* baddeleyite-type hafnium(IV) oxide, interstitial tantalum (Ta<sub>i</sub>), total magnetic moment 1 μB for q = +2 and 0 μB for q = +1: HSE06 (remark: such values missed their lab check) PL band width W(0 K) for electron capture by the +2 state 0.43 eV